First-principles data

We ran PBEsol on CaHgZnTe3 (P3m1) and found that its E_f is -0.56 eV per atom.
When SbAuPdSn (P3m1) is calculated with PBEsol, the E_f is -0.33 eV per atom.
When HfZr2B6 (R-3m) is calculated with PBE, the E_f is -1.01 eV per atom.
We ran PBEsol on In2GaPAs2 (I-4m2) and found that its E_f is -0.22 eV per atom.
We ran LDA on LiAuSn (P63/mmc) (remark: doubtful: it includes the strain energy of another functional's geometry) and found that its E_f is -0.49 eV per atom.
We ran LDA on NbTi2CN2 (I4/mmm) and found that its E_f is -1.62 eV per atom.
We ran optB88-vdW on TaVC2 (R3m) (remark: doubtful: it includes the strain energy of another functional's geometry) and found that its E_f is -0.11 eV per atom.
We ran rSCAN on ordered K0.25Li0.75I (Pm-3m) (remark: doubtful: it includes the strain energy of another functional's geometry) and found that its E_f is -1.47 eV per atom.
When MoHfSi (P3m1) is calculated with r²SCAN, the E_f is -0.08 eV per atom.
We ran r²SCAN+D3(BJ) on RbCs2I3 (P-3m1) and found that its E_f is -1.95 eV per atom.
When ordered AlAs0.5P0.5 (R-3m) is calculated with PBEsol, the E_f is -0.30 eV per atom.
We ran LDA on wurtzite Si0.5Ge0.5 (P6_3mc) and found that its E_f is 0.03 eV per atom.
When AlB3N4 (P-43m) is calculated with PBEsol, the E_f is -1.11 eV per atom.
We ran PBE on Si2As2O (Cmc21) and found that its E_f is -0.68 eV per atom.
When PbSn2La (P4/mmm) is calculated with LDA, the E_f is -0.60 eV per atom.
We ran PBE on Pt2Ga3 (P-3m1) and found that its E_f is -0.59 eV per atom.
When Cd4Sr (I4/mmm) is calculated with MACE-MPA-0 (machine-learned potential), the E_f is -0.25 eV per atom.
We ran PBEsol on Zn2BeSe3 (I-4m2) and found that its E_f is -0.69 eV per atom.
We ran PBE on VCl2 (vanadium dichloride) (Fm-3m) and found that its E_f is -0.74 eV per atom. Experiment gives VCl2 (P-3m1) a formation enthalpy of -107 kcal/mol (298 K).
When Ir2P (Fm-3m) is calculated with PBEsol, the E_f is -0.44 eV per atom.
When YSc3Sb4 (Pm-3m) is calculated with PBEsol, the E_f is -1.01 eV per atom.
When ordered Ga0.5Al0.5P (P3m1) is calculated with WC, the E_f is -0.50 eV per atom.
We ran PET-OMat-S (machine-learned potential) on fcc vanadium dihydride and found that its E_f is -0.23 eV per atom.
We ran PBEsol on YLa3N (Pm-3m) and found that its E_f is -0.53 eV per atom.
We ran PBE on NaZnGe (P4/nmm) and found that its E_f is -0.10 eV per atom.
When RuVN (P4/nmm) is calculated with PBEsol, the E_f is -0.73 eV per atom.
When CuAl (P4/nmm) is calculated with LDA, the E_f is -0.16 eV per atom. As measured, CuAl (C2/m) has a formation enthalpy of -9.8 kcal/mol, or -0.212 eV/atom (298 K).
We ran PET-OMAD-S (machine-learned potential) on C3Si5 (P-4m2) and found that its E_f is 0.00 eV per atom.
We ran PBEsol+D3 on HgCd2SSe2 (I-4m2) and found that its E_f is -0.47 eV per atom.
When CuZr (P4/nmm) is calculated with rVV10, the E_f is -0.15 eV per atom.
When Pt2In3 (P-3m1) is calculated with PBEsol, the E_f is -0.49 eV per atom.
We ran PBE on ordered Si0.5Sn0.5 (P-6m2) and found that its E_f is 0.14 eV per atom.